Relaxed structures from a DFT study of Os on Ag's site at the 1/2⟨110⟩ edge dislocation in Ag (Fm-3m)

They can include metastable forms and reference structures, such as a clean host or a free molecule. Learned potentials proposed many of the starting structures, and made any amorphous part.

The defect in the dipole's cell (Ag743Os), relaxed in PBEsol with the first 500 atoms held:
744
Lattice="44.7243 0 0 0.0742 28.0606 2.4825 0 0 9.93" pbc="T T T"
Ag 2.851 1.278 0.74
Ag 5.831 1.37 0.713
Ag 8.823 1.406 0.7
Ag 11.834 1.407 0.698
Ag 14.84 1.382 0.706
Ag 21.371 8.113 0.733
Ag 38.652 0.923 0.821
Ag 41.619 1.02 0.801
Ag 44.594 1.149 0.772
Ag 2.205 8.219 0.763
Ag 18.615 8.267 0.823
Ag 4.942 8.344 0.886
Ag 15.89 8.344 0.969
Ag 7.666 8.354 1.034
Ag 10.408 8.318 1.119
Ag 13.159 8.323 1.093
Ag 7.291 3.689 1.427
Ag 10.323 3.689 1.405
Ag 13.361 3.683 1.412
Ag 16.388 3.652 1.448
Ag 1.283 3.509 1.516
Ag 19.396 3.549 1.497
Ag 4.277 3.631 1.471
Ag 28.517 10.221 1.529
Ag 31.339 10.193 1.513
Ag 34.165 10.188 1.512
Ag 36.99 10.206 1.524
Ag 39.812 10.262 1.542
Ag 34.188 3.17 1.587
Ag 37.128 3.201 1.586
Ag 40.073 3.27 1.574
Ag 43.03 3.377 1.551
Ag 25.702 10.288 1.553
Ag 22.903 10.407 1.585
Ag 42.62 10.367 1.566
Ag 0.684 10.513 1.605
Ag 20.121 10.562 1.635
Ag 39.712 17.345 1.584
Ag 3.462 10.659 1.667
Ag 6.243 10.733 1.748
Ag 17.342 10.686 1.708
Ag 42.49 17.479 1.653
Ag 0.55 17.631 1.697
Ag 3.353 17.748 1.724
Ag 6.171 17.817 1.743
Ag 14.646 17.824 1.748
Ag 9.02 10.729 1.817
Ag 11.79 10.718 1.832
Ag 14.562 10.723 1.789
Ag 8.997 17.844 1.758
Ag 11.822 17.844 1.761
Ag 8.808 5.973 2.09
Ag 11.844 5.965 2.076
Ag 14.892 5.957 2.115
Ag 17.975 5.896 2.209
Ag 5.738 5.956 2.161
Ag 41.464 5.625 2.344
Ag 23.972 5.651 2.331
Ag 44.409 5.737 2.311
Ag 21.005 5.773 2.288
Ag 2.676 5.865 2.253
Ag 38.246 19.675 2.345
Ag 29.819 5.511 2.363
Ag 32.726 5.492 2.366
Ag 35.631 5.503 2.367
Ag 38.542 5.545 2.361
Ag 26.904 5.562 2.354
Ag 35.565 12.558 2.35
Ag 38.371 12.588 2.378
Ag 41.173 12.672 2.41
Ag 43.964 12.809 2.443
Ag 7.437 27.154 2.445
Ag 10.408 27.176 2.444
Ag 13.383 27.163 2.445
Ag 2.026 12.96 2.481
Ag 18.78 12.996 2.5
Ag 4.818 13.067 2.527
Ag 40.976 19.775 2.482
Ag 40.269 26.726 2.541
Ag 43.249 26.849 2.509
Ag 1.503 26.981 2.479
Ag 4.472 27.089 2.455
Ag 7.614 13.105 2.576
Ag 10.404 13.104 2.605
Ag 13.193 13.098 2.594
Ag 15.985 13.076 2.55
Ag 43.745 19.926 2.555
Ag 1.839 20.052 2.575
Ag 4.688 20.14 2.578
Ag 7.549 20.188 2.581
Ag 10.413 20.203 2.584
Ag 13.275 20.193 2.583
Ag 37.287 26.649 2.564
Ag 1.36 1.215 3.238
Ag 4.34 1.331 3.207
Ag 7.325 1.394 3.187
Ag 10.328 1.41 3.181
Ag 13.339 1.399 3.183
Ag 16.335 1.353 3.197
Ag 31.307 7.837 3.17
Ag 34.17 7.833 3.171
Ag 25.595 7.933 3.179
Ag 28.447 7.867 3.174
Ag 37.033 7.854 3.174
Ag 39.893 7.911 3.177
Ag 22.768 8.042 3.195
Ag 42.737 8.008 3.181
Ag 0.821 8.142 3.21
Ag 36.953 14.933 3.188
Ag 39.749 14.986 3.238
Ag 37.169 0.891 3.308
Ag 40.134 0.966 3.295
Ag 43.105 1.082 3.269
Ag 19.987 8.192 3.252
Ag 3.578 8.291 3.299
Ag 42.539 15.107 3.282
Ag 0.601 15.26 3.319
Ag 17.251 8.322 3.375
Ag 6.304 8.363 3.445
Ag 3.395 15.386 3.351
Ag 6.198 15.457 3.383
Ag 9.004 15.478 3.409
Ag 11.808 15.476 3.415
Ag 14.612 15.46 3.395
Ag 0.195 22.325 3.434
Ag 3.134 22.431 3.405
Ag 6.052 22.502 3.391
Ag 8.961 22.537 3.387
Ag 11.866 22.54 3.388
Ag 14.774 22.515 3.392
Ag 14.527 8.338 3.522
Ag 41.941 22.197 3.485
Ag 9.034 8.334 3.572
Ag 11.785 8.315 3.603
Ag 38.895 22.092 3.571
Ag 5.781 3.67 3.93
Ag 8.806 3.692 3.894
Ag 11.843 3.686 3.887
Ag 14.876 3.675 3.91
Ag 41.549 3.32 4.047
Ag 44.516 3.442 4.017
Ag 2.778 3.575 3.977
Ag 17.894 3.609 3.955
Ag 27.108 10.249 4.022
Ag 29.928 10.204 4.002
Ag 32.752 10.188 3.993
Ag 35.578 10.193 3.999
Ag 38.402 10.228 4.015
Ag 24.3 10.341 4.05
Ag 41.218 10.309 4.035
Ag 38.321 17.31 4.025
Ag 35.658 3.181 4.069
Ag 38.599 3.23 4.064
Ag 44.016 10.436 4.065
Ag 21.511 10.482 4.09
Ag 2.073 10.59 4.115
Ag 41.101 17.405 4.104
Ag 18.733 10.634 4.151
Ag 4.852 10.708 4.189
Ag 15.952 10.715 4.233
Ag 43.88 17.557 4.16
Ag 1.949 17.695 4.195
Ag 4.76 17.789 4.216
Ag 7.584 17.835 4.234
Ag 10.41 17.846 4.244
Ag 13.234 17.837 4.239
Ag 43.327 24.556 4.23
Ag 1.575 24.684 4.197
Ag 4.529 24.784 4.176
Ag 7.472 24.844 4.168
Ag 10.412 24.866 4.168
Ag 13.353 24.854 4.169
Ag 7.633 10.738 4.27
Ag 10.406 10.721 4.314
Ag 13.175 10.72 4.3
Ag 40.337 24.427 4.273
Ag 16.433 5.937 4.64
Ag 7.278 5.972 4.6
Ag 10.327 5.968 4.559
Ag 13.363 5.963 4.571
Ag 19.499 5.839 4.736
Ag 4.199 5.92 4.693
Ag 28.363 5.532 4.842
Ag 31.273 5.498 4.847
Ag 34.178 5.494 4.849
Ag 37.086 5.52 4.848
Ag 25.441 5.602 4.827
Ag 40.001 5.581 4.837
Ag 22.495 5.708 4.795
Ag 42.932 5.678 4.812
Ag 1.173 5.801 4.769
Ag 34.163 12.555 4.823
Ag 36.968 12.568 4.845
Ag 39.773 12.623 4.877
Ag 42.57 12.736 4.909
Ag 0.633 12.886 4.944
Ag 39.609 19.711 4.902
Ag 2.988 27.04 4.948
Ag 5.954 27.127 4.931
Ag 14.869 27.143 4.93
Ag 8.922 27.17 4.926
Ag 11.896 27.174 4.927
Ag 3.421 13.022 4.986
Ag 17.383 13.045 5.007
Ag 6.216 13.094 5.035
Ag 42.354 19.851 5.01
Ag 38.779 26.68 5.037
Ag 41.759 26.784 5.008
Ag 44.739 26.916 4.976
Ag 9.01 13.107 5.078
Ag 11.798 13.101 5.087
Ag 14.588 13.092 5.058
Ag 0.425 19.994 5.052
Ag 3.261 20.101 5.06
Ag 6.118 20.168 5.062
Ag 8.981 20.199 5.065
Ag 11.844 20.201 5.067
Ag 14.705 20.178 5.064
Ag 44.594 1.149 5.736
Ag 2.851 1.278 5.705
Ag 5.831 1.37 5.678
Ag 8.823 1.406 5.665
Ag 11.834 1.407 5.663
Ag 14.84 1.382 5.671
Ag 29.877 7.848 5.654
Ag 32.739 7.832 5.652
Ag 35.602 7.84 5.655
Ag 27.019 7.895 5.659
Ag 38.464 7.878 5.658
Ag 24.177 7.982 5.667
Ag 41.318 7.954 5.66
Ag 21.371 8.113 5.698
Ag 44.147 8.07 5.673
Ag 2.206 8.219 5.728
Ag 38.352 14.95 5.695
Ag 41.145 15.039 5.744
Ag 38.651 0.923 5.786
Ag 41.619 1.02 5.766
Ag 18.615 8.267 5.788
Ag 43.932 15.184 5.784
Ag 1.997 15.329 5.818
Ag 4.796 15.429 5.849
Ag 4.942 8.344 5.851
Ag 15.89 8.344 5.934
Ag 16.013 15.44 5.86
Ag 7.601 15.472 5.88
Ag 10.407 15.479 5.898
Ag 13.21 15.471 5.89
Ag 43.437 22.262 5.939
Ag 1.668 22.382 5.9
Ag 4.594 22.471 5.879
Ag 7.507 22.523 5.871
Ag 10.414 22.542 5.87
Ag 13.32 22.531 5.872
Ag 7.666 8.354 5.999
Ag 40.428 22.137 6.005
Ag 10.408 8.318 6.084
Ag 13.159 8.323 6.058
Ag 4.277 3.631 6.436
Ag 7.291 3.689 6.392
Ag 10.324 3.689 6.37
Ag 13.361 3.683 6.378
Ag 16.388 3.652 6.413
Ag 40.073 3.27 6.54
Ag 43.03 3.377 6.516
Ag 1.283 3.509 6.481
Ag 19.396 3.549 6.462
Ag 28.517 10.221 6.494
Ag 31.34 10.193 6.478
Ag 34.165 10.188 6.477
Ag 36.99 10.206 6.489
Ag 25.702 10.289 6.518
Ag 39.812 10.262 6.507
Ag 42.62 10.367 6.531
Ag 39.712 17.345 6.549
Ag 34.188 3.17 6.552
Ag 37.128 3.201 6.55
Ag 22.903 10.407 6.55
Ag 0.684 10.512 6.57
Ag 20.121 10.562 6.6
Ag 3.462 10.659 6.632
Ag 42.49 17.479 6.618
Ag 8.942 24.859 6.65
Ag 6.243 10.733 6.713
Ag 17.343 10.687 6.673
Ag 0.55 17.631 6.662
Ag 3.353 17.748 6.689
Ag 6.171 17.817 6.708
Ag 8.997 17.844 6.723
Ag 11.822 17.844 6.725
Ag 14.646 17.824 6.713
Ag 41.834 24.489 6.733
Ag 0.092 24.622 6.695
Ag 3.054 24.738 6.667
Ag 6.001 24.819 6.653
Ag 14.825 24.834 6.654
Ag 11.883 24.864 6.651
Ag 9.02 10.73 6.781
Ag 11.79 10.718 6.797
Ag 14.563 10.723 6.754
Ag 38.835 24.379 6.779
Ag 11.843 5.965 7.041
Ag 5.738 5.956 7.126
Ag 8.807 5.973 7.055
Ag 14.893 5.957 7.08
Ag 2.676 5.865 7.218
Ag 17.974 5.896 7.174
Ag 29.819 5.511 7.328
Ag 32.726 5.492 7.331
Ag 35.631 5.503 7.332
Ag 38.542 5.546 7.326
Ag 26.904 5.562 7.319
Ag 41.464 5.625 7.309
Ag 23.972 5.651 7.296
Ag 44.409 5.737 7.276
Ag 21.005 5.773 7.252
Ag 35.565 12.558 7.314
Ag 38.371 12.589 7.343
Ag 38.246 19.675 7.31
Ag 41.173 12.673 7.375
Ag 43.964 12.809 7.408
Ag 2.026 12.96 7.446
Ag 40.976 19.775 7.447
Ag 1.503 26.981 7.444
Ag 4.472 27.089 7.42
Ag 7.437 27.154 7.41
Ag 10.408 27.176 7.409
Ag 13.383 27.163 7.411
Ag 18.78 12.996 7.465
Ag 4.818 13.067 7.492
Ag 7.614 13.105 7.541
Ag 15.985 13.076 7.515
Ag 43.745 19.926 7.52
Ag 1.839 20.052 7.54
Ag 4.688 20.14 7.543
Ag 7.549 20.188 7.546
Ag 10.413 20.203 7.549
Ag 13.275 20.193 7.548
Ag 37.287 26.649 7.529
Ag 40.269 26.726 7.506
Ag 43.249 26.849 7.474
Ag 10.404 13.104 7.57
Ag 13.192 13.098 7.559
Ag 10.327 1.41 8.146
Ag 13.339 1.398 8.148
Ag 31.307 7.837 8.135
Ag 34.17 7.833 8.136
Ag 25.595 7.933 8.144
Ag 28.447 7.867 8.139
Ag 37.033 7.854 8.139
Ag 39.893 7.911 8.141
Ag 42.737 8.008 8.146
Ag 43.105 1.082 8.234
Ag 1.36 1.215 8.203
Ag 4.34 1.331 8.172
Ag 7.325 1.394 8.152
Ag 16.335 1.353 8.162
Ag 22.768 8.043 8.16
Ag 0.821 8.142 8.175
Ag 19.987 8.192 8.217
Ag 36.954 14.932 8.153
Ag 39.749 14.986 8.203
Ag 42.539 15.107 8.247
Ag 37.169 0.891 8.273
Ag 40.134 0.966 8.26
Ag 3.578 8.291 8.264
Ag 17.251 8.322 8.34
Ag 0.601 15.26 8.284
Ag 3.395 15.386 8.316
Ag 6.198 15.457 8.348
Ag 6.304 8.363 8.41
Ag 9.004 15.478 8.374
Ag 11.808 15.476 8.38
Ag 14.612 15.46 8.36
Ag 41.941 22.198 8.45
Ag 0.196 22.325 8.399
Ag 3.134 22.43 8.37
Ag 6.052 22.502 8.356
Ag 8.961 22.537 8.352
Ag 11.866 22.54 8.353
Ag 14.774 22.515 8.357
Ag 9.034 8.333 8.537
Ag 14.527 8.338 8.487
Ag 38.895 22.092 8.536
Ag 11.785 8.315 8.568
Ag 2.778 3.575 8.942
Ag 17.894 3.609 8.92
Ag 5.782 3.67 8.895
Ag 8.805 3.692 8.86
Ag 11.843 3.686 8.852
Ag 14.877 3.675 8.874
Ag 35.658 3.181 9.034
Ag 38.599 3.23 9.029
Ag 41.55 3.319 9.012
Ag 44.516 3.442 8.982
Ag 27.108 10.249 8.987
Ag 29.928 10.204 8.967
Ag 32.752 10.188 8.958
Ag 35.578 10.193 8.964
Ag 38.402 10.228 8.98
Ag 24.3 10.341 9.015
Ag 41.218 10.309 9
Ag 44.016 10.436 9.03
Ag 38.321 17.309 8.989
Ag 21.51 10.483 9.055
Ag 2.073 10.59 9.08
Ag 18.732 10.634 9.116
Ag 41.101 17.405 9.068
Ag 43.88 17.557 9.124
Ag 4.529 24.783 9.141
Ag 7.472 24.844 9.133
Ag 10.413 24.866 9.133
Ag 13.353 24.854 9.134
Ag 4.852 10.708 9.154
Ag 7.633 10.737 9.235
Ag 15.952 10.715 9.198
Ag 1.949 17.695 9.159
Ag 4.761 17.789 9.18
Ag 7.584 17.835 9.198
Ag 10.41 17.847 9.208
Ag 13.234 17.837 9.203
Ag 40.337 24.427 9.238
Ag 43.327 24.556 9.195
Ag 1.575 24.684 9.162
Ag 10.405 10.721 9.279
Ag 13.175 10.721 9.265
Ag 10.328 5.968 9.524
Ag 13.363 5.963 9.535
Ag 16.434 5.937 9.606
Ag 7.278 5.973 9.566
Ag 1.173 5.801 9.734
Ag 19.5 5.839 9.701
Ag 4.199 5.92 9.658
Ag 28.363 5.532 9.807
Ag 31.273 5.498 9.812
Ag 34.178 5.494 9.814
Ag 37.086 5.52 9.813
Ag 25.441 5.602 9.792
Ag 40.001 5.581 9.802
Ag 22.495 5.708 9.76
Ag 42.932 5.678 9.777
Ag 34.163 12.555 9.788
Ag 36.968 12.568 9.81
Ag 39.773 12.623 9.842
Ag 42.57 12.736 9.874
Ag 0.633 12.886 9.909
Ag 39.609 19.711 9.866
Ag 44.739 26.916 9.94
Ag 2.988 27.04 9.912
Ag 5.954 27.127 9.895
Ag 14.869 27.143 9.894
Ag 8.921 27.17 9.89
Ag 11.896 27.174 9.892
Ag 3.421 13.022 9.951
Ag 17.383 13.045 9.972
Ag 6.216 13.094 10
Ag 9.01 13.106 10.043
Ag 14.588 13.092 10.023
Ag 42.354 19.851 9.974
Ag 0.425 19.994 10.016
Ag 3.261 20.101 10.024
Ag 6.118 20.168 10.026
Ag 8.981 20.199 10.029
Ag 11.844 20.201 10.031
Ag 14.705 20.178 10.028
Ag 38.779 26.68 10.001
Ag 41.759 26.784 9.972
Ag 11.798 13.101 10.052
Ag 29.877 7.848 10.619
Ag 32.739 7.832 10.617
Ag 35.602 7.84 10.62
Ag 27.019 7.895 10.624
Ag 38.464 7.878 10.623
Ag 24.177 7.982 10.632
Ag 41.318 7.954 10.625
Ag 44.147 8.07 10.638
Ag 38.352 14.95 10.66
Ag 41.145 15.039 10.708
Ag 43.932 15.184 10.748
Ag 1.997 15.329 10.782
Ag 4.796 15.429 10.813
Ag 16.014 15.439 10.824
Ag 7.601 15.472 10.844
Ag 4.595 22.471 10.843
Ag 7.507 22.523 10.835
Ag 10.414 22.542 10.834
Ag 13.32 22.531 10.836
Ag 10.406 15.479 10.862
Ag 13.21 15.471 10.854
Ag 43.437 22.262 10.903
Ag 1.668 22.382 10.864
Ag 40.428 22.137 10.969
Ag 3.054 24.739 11.631
Ag 6.002 24.819 11.617
Ag 14.825 24.834 11.618
Ag 8.943 24.859 11.614
Ag 11.883 24.864 11.615
Ag 38.835 24.379 11.743
Ag 41.834 24.489 11.697
Ag 0.092 24.622 11.659
Ag 17.827 1.309 0.728
Ag 26.765 0.946 0.819
Ag 29.733 0.875 0.828
Ag 32.71 0.854 0.827
Ag 35.683 0.868 0.826
Ag 23.793 1.053 0.796
Ag 20.809 1.188 0.763
Ag 22.384 3.413 1.539
Ag 28.305 3.214 1.583
Ag 31.247 3.172 1.585
Ag 25.352 3.295 1.568
Ag 25.842 17.389 1.595
Ag 23.069 17.533 1.663
Ag 20.276 17.666 1.702
Ag 17.468 17.769 1.729
Ag 30.048 19.687 2.223
Ag 32.782 19.72 2.151
Ag 35.523 19.696 2.2
Ag 32.762 12.555 2.338
Ag 27.153 12.614 2.387
Ag 29.957 12.568 2.356
Ag 24.357 12.712 2.423
Ag 27.329 19.737 2.382
Ag 21.569 12.856 2.46
Ag 24.61 19.838 2.505
Ag 25.283 26.756 2.538
Ag 22.3 26.888 2.508
Ag 19.324 27.014 2.471
Ag 16.354 27.111 2.452
Ag 21.825 19.965 2.561
Ag 18.994 20.08 2.576
Ag 16.138 20.155 2.581
Ag 31.266 26.626 2.574
Ag 34.28 26.619 2.567
Ag 28.265 26.662 2.56
Ag 19.318 1.252 3.228
Ag 31.376 14.928 3.157
Ag 34.163 14.928 3.153
Ag 25.789 15.023 3.246
Ag 28.582 14.952 3.196
Ag 28.251 0.903 3.308
Ag 31.218 0.855 3.307
Ag 34.195 0.854 3.308
Ag 25.28 0.994 3.292
Ag 22.302 1.12 3.261
Ag 23.003 15.155 3.29
Ag 20.214 15.3 3.328
Ag 17.416 15.407 3.361
Ag 20.648 22.357 3.435
Ag 17.697 22.453 3.404
Os 26.592 22.117 3.536
Ag 23.656 22.241 3.49
Ag 29.605 22.061 3.615
Ag 32.732 22.066 3.672
Ag 35.805 22.062 3.655
Ag 32.777 17.312 3.922
Ag 35.545 17.302 3.947
Ag 23.871 3.349 4.038
Ag 20.89 3.482 4.003
Ag 27.225 17.345 4.035
Ag 30.007 17.301 3.959
Ag 29.777 3.187 4.067
Ag 32.717 3.164 4.069
Ag 26.831 3.25 4.058
Ag 24.453 17.457 4.114
Ag 21.672 17.598 4.165
Ag 18.873 17.724 4.199
Ag 16.058 17.802 4.221
Ag 22.226 24.59 4.226
Ag 19.254 24.712 4.194
Ag 16.297 24.803 4.174
Ag 28.16 24.341 4.293
Ag 31.218 24.329 4.333
Ag 34.28 24.337 4.34
Ag 37.325 24.349 4.315
Ag 25.227 24.448 4.264
Ag 34.156 19.715 4.642
Ag 31.409 19.706 4.655
Ag 36.889 19.677 4.748
Ag 31.361 12.557 4.826
Ag 28.685 19.675 4.781
Ag 28.555 12.584 4.852
Ag 25.754 12.655 4.887
Ag 22.962 12.78 4.922
Ag 25.976 19.789 4.917
Ag 17.839 27.067 4.942
Ag 20.175 12.93 4.962
Ag 23.209 19.887 5.021
Ag 29.746 26.621 5.043
Ag 35.783 26.626 5.049
Ag 26.774 26.706 5.037
Ag 23.8 26.813 5.003
Ag 20.812 26.952 4.971
Ag 20.41 20.027 5.052
Ag 17.569 20.122 5.061
Ag 32.767 26.613 5.051
Ag 32.769 14.931 5.632
Ag 35.558 14.928 5.649
Ag 20.811 1.186 5.727
Ag 17.827 1.31 5.693
Ag 29.981 14.931 5.656
Ag 27.185 14.977 5.703
Ag 26.766 0.949 5.785
Ag 29.738 0.88 5.793
Ag 32.706 0.851 5.79
Ag 35.681 0.866 5.79
Ag 23.79 1.057 5.762
Ag 24.395 15.08 5.752
Ag 21.608 15.227 5.792
Ag 18.816 15.36 5.827
Ag 22.115 22.297 5.936
Ag 19.159 22.409 5.898
Ag 16.232 22.487 5.879
Ag 28.074 22.081 6.018
Ag 25.121 22.186 5.967
Ag 31.209 22.06 6.136
Ag 37.35 22.068 6.102
Ag 34.276 22.066 6.152
Ag 31.391 17.31 6.415
Ag 34.16 17.311 6.408
Ag 28.305 3.216 6.548
Ag 25.352 3.297 6.533
Ag 22.383 3.415 6.505
Ag 28.618 17.306 6.477
Ag 36.932 17.297 6.465
Ag 31.249 3.174 6.551
Ag 25.838 17.392 6.552
Ag 23.062 17.523 6.625
Ag 20.274 17.666 6.666
Ag 17.467 17.769 6.694
Ag 23.717 24.525 6.729
Ag 20.736 24.655 6.692
Ag 17.773 24.763 6.664
Ag 29.695 24.335 6.8
Ag 32.748 24.334 6.821
Ag 35.806 24.341 6.814
Ag 26.703 24.424 6.796
Ag 32.78 19.721 7.114
Ag 30.043 19.688 7.193
Ag 35.524 19.696 7.165
Ag 29.957 12.567 7.321
Ag 32.761 12.556 7.304
Ag 27.324 19.697 7.34
Ag 27.154 12.612 7.352
Ag 24.357 12.71 7.388
Ag 21.569 12.855 7.425
Ag 19.323 27.014 7.438
Ag 16.354 27.111 7.416
Ag 24.592 19.825 7.456
Ag 21.815 19.963 7.524
Ag 18.99 20.079 7.543
Ag 16.137 20.155 7.545
Ag 31.257 26.618 7.528
Ag 34.275 26.616 7.532
Ag 28.27 26.669 7.534
Ag 25.282 26.764 7.51
Ag 22.302 26.886 7.467
Ag 31.374 14.934 8.122
Ag 34.163 14.929 8.118
Ag 22.299 1.122 8.229
Ag 19.318 1.252 8.192
Ag 28.582 14.948 8.162
Ag 25.789 15.019 8.21
Ag 28.25 0.907 8.272
Ag 31.225 0.864 8.277
Ag 34.196 0.855 8.273
Ag 25.28 0.995 8.255
Ag 23.003 15.153 8.255
Ag 20.214 15.299 8.292
Ag 17.416 15.407 8.326
Ag 23.619 22.237 8.45
Ag 20.633 22.357 8.399
Ag 17.694 22.453 8.37
Ag 26.625 22.121 8.517
Ag 29.667 22.068 8.59
Ag 32.75 22.067 8.638
Ag 35.807 22.063 8.619
Ag 30.005 17.308 8.927
Ag 32.776 17.315 8.886
Ag 35.544 17.302 8.913
Ag 26.83 3.249 9.024
Ag 29.776 3.188 9.033
Ag 32.719 3.168 9.034
Ag 23.871 3.349 9.003
Ag 20.89 3.483 8.968
Ag 27.228 17.335 8.999
Ag 24.451 17.449 9.075
Ag 21.67 17.597 9.132
Ag 16.298 24.803 9.141
Ag 18.874 17.724 9.164
Ag 16.059 17.802 9.187
Ag 25.207 24.462 9.246
Ag 22.223 24.59 9.19
Ag 19.251 24.714 9.158
Ag 31.228 24.336 9.297
Ag 34.282 24.339 9.304
Ag 28.209 24.371 9.29
Ag 37.323 24.35 9.282
Ag 31.409 19.711 9.622
Ag 34.155 19.716 9.606
Ag 28.678 19.691 9.747
Ag 36.888 19.676 9.714
Ag 28.555 12.584 9.818
Ag 31.36 12.561 9.791
Ag 25.754 12.654 9.853
Ag 22.962 12.781 9.888
Ag 20.176 12.932 9.927
Ag 25.957 19.74 9.885
Ag 20.811 26.952 9.934
Ag 17.837 27.068 9.908
Ag 23.211 19.892 9.984
Ag 20.41 20.028 10.02
Ag 17.566 20.122 10.027
Ag 29.768 26.643 10.018
Ag 32.768 26.616 10.014
Ag 35.785 26.628 10.013
Ag 26.774 26.702 10.007
Ag 23.79 26.823 9.971
Ag 29.978 14.936 10.622
Ag 32.769 14.932 10.597
Ag 35.558 14.928 10.614
Ag 27.185 14.976 10.668
Ag 24.396 15.082 10.717
Ag 21.61 15.231 10.759
Ag 18.816 15.36 10.792
Ag 16.233 22.488 10.844
Ag 22.123 22.297 10.907
Ag 19.162 22.409 10.866
Ag 25.147 22.173 10.994
Ag 28.129 22.094 11.072
Ag 31.217 22.065 11.112
Ag 34.277 22.066 11.12
Ag 37.348 22.069 11.067
Ag 28.611 17.32 11.444
Ag 31.39 17.309 11.381
Ag 34.16 17.311 11.374
Ag 36.932 17.297 11.429
Ag 17.776 24.763 11.631
Ag 23.701 24.532 11.69
Ag 20.736 24.654 11.656
Ag 32.755 24.339 11.79
Ag 35.804 24.341 11.78
Ag 26.7 24.392 11.765
Ag 29.731 24.356 11.77
